DFT results

Mg₂YIn₅O₂ [I4/mmm] by MACE-MPA-0 (machine-learned potential) -> Debye temperature from elastic wave velocities 162.5 K
Na₂ScF₅ [Immm], P = 6 GPa by hybrid DFT (HSE06) -> theoretical min. direct gap 8.545 eV
Mg₅Se₄Te [R3m] by DFT (PBEsol) (remark: without LO-TO splitting) -> ω_max(Γ) 325 1/cm
MgGa₂SnAs₄ [I-42m] by EV93 -> conduction-band effective mass 0.07 m0
MgHf₂Au₃ [P4/mmm] by DFT (PBEsol) -> mean atomic volume 18 Å³ per atom
CaZnBi [I4/mmm] by optB86b-vdW -> mean atomic volume 26 Å³ per atom
InGa₄Al₂P₇ [R3m] by DFT (PBEsol) (remark: doubtful) -> static dielectric constant ε_0 12
BaSrMg₂SiGe [Imm2] by DFT (r2SCAN) -> avg. distance from Ge to its 4 NNs 2.831 Å
Nb₃C₂ [R3m] by DFT (r2SCAN) -> D(E) averaged from about 0.2 eV below to about 0.2 eV above E_F 0.483 states/eV per atom, direction-averaged ω_p 4.394 eV, Drude plasma frequency for light polarized in the basal plane 4.672 eV, ω_p ∥ c 3.780 eV, orientation-averaged ρλ product 12.37 10⁻¹⁶ Ω m², basal-plane ρλ 11.08 10⁻¹⁶ Ω m²
Mo₅As₂P₃ [P-6m2] by DFT-LDA -> D(E) averaged from about 0.2 eV below to about 0.2 eV above E_F 0.441 states/eV per atom
NbLiCu₄ [F-43m] by DFT (PBEsol) -> bulk modulus 141 GPa
PtNi₃Se₆ [R3] by DFT (PBEsol) (remark: without LO-TO splitting) -> ω_max(Γ) 249 1/cm
Pt₅Al [P-62m] by r2SCAN-L -> mean atomic volume 15 Å³ per atom
YZr₂N₃ [P-3m1] by DFT (PBEsol) (remark: without LO-TO splitting) -> ω_max(Γ) 498 1/cm
Ta2Pt3 [I4/mmm] by DFT (PBEsol) -> lowest q = 0 optical phonon frequency ν_opt (minus sign if imaginary) 67.41 1/cm
Mo₂RhIr [Pmmm] by GAM -> heat of formation -0.2 eV atom⁻¹
BaCuAgSnGe [Imm2] by DFT (PBEsol) (remark: without LO-TO splitting) -> ω_max(Γ) 195 1/cm
ScInN₂ [R-3m] by PET-MAD-S 1.6 (machine-learned potential) -> heat of formation -1.1 eV atom⁻¹
TaNbCo₆ [P4/mmm] by MACE-MPA-0 (machine-learned potential) -> mean atomic volume 12 Å³ per atom
Cd₂Zn₃S₂Te₃ [R3m], +2.4% equibiaxial strain in (0001) by DFT (PBEsol) -> mean atomic volume 27 Å³ per atom
TiRh₂Ge₂ [I4/mmm], +1% equibiaxial strain in (001) by DFT (r2SCAN) -> unit-cell edge length a 3.986 Å, cell parameter along the c axis 10.11 Å, D_calc 8.249 g cm⁻³, mean nearest-neighbour distance 2.516 Å, minimum distance from Ti to its nearest neighbors 3.055 Å, distance from titanium to the furthest atom in its first coordination sphere 3.218 Å
monoclinic InSe [C2/m], shear strain of +1.12% between the [010] and [100] directions by r2SCAN+D3(BJ) -> mean nearest-neighbour distance 2.678 Å, minimum distance from Se to its nearest neighbors 2.678 Å, distance from selenium to the furthest atom in its first coordination sphere 2.686 Å
Mg₃InSc₄Ni₂ [Amm2] by MACE-MPA-0 (machine-learned potential) -> heat of formation -0.3 eV atom⁻¹
RhIn₂ [I4/mcm] by DFT (r2SCAN) (remark: doubtful: the cell's symmetry or starting geometry may have kept it from a lower structure) -> heat of formation -0.4 eV atom⁻¹